dissociation of Ta(O)H2 into Ta(O)H and H in the gas phase
functional: r2SCAN-D4//ωB97X-D3(BJ)
remark: not checked against measurements; a ground state's spin is unsure
bond dissociation energy at 0 K: 3.22 eV

gas-phase dissociation BCl2(NEtMe) → BCl2 + NEtMe
functional: r2SCAN-D4//ωB97X-D3(BJ)
remark: not checked against measurements
bond dissociation energy at 0 K: 4.93 eV